DFT results

pristine Pd(111), surface Pd atom (bonded to 9 Pd, and to C of the adsorbate; 0.1 Å above the adsorbate-free surface's top heavy atom; one of 5 alike) beside reacted W(CO)6 (split into C5O5W (on Pd) and CO (on Pd)), coverage 0.95 per nm²; r2SCAN ΔSCF on r2SCAN+rVV10 geometries (remark: its lab check passed, but had no case like this; other products may be lower); core-level Pd 3d5/2 binding energy (from the Fermi level, calibrated to one measured line) 335.51 eV; core-level Pd 3d5/2 binding-energy shift (relative to the substrate's own line) 0.42 eV; initial-state part of the Pd 3d5/2 shift (relative to the substrate's own line) -0.05 eV; final-state (screening) part of the Pd 3d5/2 shift (relative to the substrate's own line) 0.47 eV